DFT results

EtNH2 adsorbed on bare α-Al2O3(0001), associative (non-dissociative) adsorption at 0.73 nm⁻² | RPBE-D3//r2SCAN+rVV10 | binding energy to the surface (negative if bound): -1.95 eV
perovskite SrTiO3 with 1 Ti replaced by Zr in a supercell of 4 formula units, biaxially strained (001) film, ε = -2%, space group P4 | HSE06 on r2SCAN+rVV10 geometries (remark: not checked against measurements; for one orientation of the dopants) | calculated energy band gap: 3.7 eV
regular In-O bond near the interface of amorphous Al2O3 on bixbyite In2O3(001), 0.6 Å into the bixbyite In2O3 from interface 2, total charge 0, reaction: In-O + H2O → In-OH + H-O | HISS + transition-state theory with a kT/h prefactor (remark: one path at one site in one model; the reactants have a lower arrangement; not checked against measurements) | base-10 logarithm of the zero-point-corrected forward rate in s⁻¹ at 125 °C: 5.3 | base-10 logarithm of the zero-point-corrected forward rate in s⁻¹ at 400 °C: 8.6
pristine RuAl(110), Zn atom (bonded to 2 C, and to 2 Al and 2 Ru of the surface) of intact adsorbed ZnEt2, surface concentration Γ = 1.00 nm⁻² | RPBE ΔSCF on r2SCAN+rVV10 geometries (remark: its lab check passed, but had no case like this; its calibration, in a metal, may not carry over; at best metastable, as a reacted form is lower) | Zn 2p3/2 core-level binding energy (CLBE, Fermi-level reference, aligned to one measured peak): 1021.45 eV
AlCl3 on an a-Si3N4 slab with 4.3 NH2 and 4.3 NH per nm², associative (non-dissociative) adsorption at 0.86 nm⁻² | r2SCAN+rVV10 (remark: one small patch, and a learned potential made the glass; the surface is metastable, as it has a lower form) | shortest Al-N bond length between adsorbate and surface: 1.91 angstrom | minimum H-bond length, surface N-H···Cl (H···acceptor distance): 2.43 angstrom | largest change in d(Al–Cl) from the free to the adsorbed molecule: 0.085 angstrom
[Cu(CN)3]2− in water, trigonal planar, singlet, ligand bound by 3 C; ligand, in any protonation state: cyanide | ωB97M-V/SMD//B3LYP-D4 with no outer waters | intrinsic atomic orbital (IAO) charge of the Cu atom: 0.67 e | average IAO charge per CN ligand: -0.89 e
SiBr3CH3 on the (110) surface of molybdenum | r2SCAN+rVV10//rev-vdW-DF2 (remark: the same calculation in rev-vdW-DF2 missed its lab check) | ΔE_ads (negative for stable adsorption): -1.11 eV | reaction energy of formation from gaseous CH4, SiH4, HBr and H2: -3.46 eV
aqueous cleavage of the Si-O bond of Si(OPO(OH)2)(OSiH3)2-OSiH3 (a cluster model of SiO2) by acid hydrolysis with H3O⁺, with 3 extra explicit water molecules and 1 M etchant, via an associative route | r2SCAN-D4/SMD//B3LYP-D4 (remark: this method missed its lab check; probably too high, as the hydronium must stay beside the bond) | Gibbs free energy of activation ΔG‡ at 25 °C for the greatest climb from the reactants or any previously reached minimum: 62.4 kJ mol⁻¹ | common logarithm of the transition-state theory (TST) rate per bond per second in 1 molar etchant at 25 °C: 1.9
Ru substituting for Al at the coincidence interface of RuAl(110) with Ta-terminated WC-type TaN(0001), substituting on the most compressed Al site, one antisite atom per 1.51 nm², matched at 6:10 surface cells, rotated by 24.7°, TaN strained by 1.6% and -0.5% | r2SCAN (remark: not checked against measurements; an idealized interface, with no sites tried inside the TaN) | solute segregation energy, referenced to a substitutional site in bulk RuAl (negative values favour segregation): 0.10 eV
Rh self-diffusion along the coincidence interface of Rh(111) with N-terminated WC-type TaN(0001), matched at 16:13 surface cells, rotated by 13.9°, TaN strained by 1.5% and 1.5% | r2SCAN (remark: this method missed its lab check; an idealized interface; may depend on the cell's width) | minimum activation energy over directions, referenced to bulk diffusion: -1.86 eV
reaction HI* → H* + I* on Si-terminated HfSi(210) (axes b < c < a) | rev-vdW-DF2 (remark: not checked against measurements) | reaction energy at infinite separation of the adsorbed species: -1.31 eV
isolated system of one neutral manganese atom and one neutral indium atom, most stable electronic state found, E = 0 for the dissociated atoms | scalar-relativistic CCSD(T) (remark: not checked against measurements; less sure, as one determinant describes the pair poorly) | interatomic potential energy U(r) at r = 1.4 Å: 31.16 eV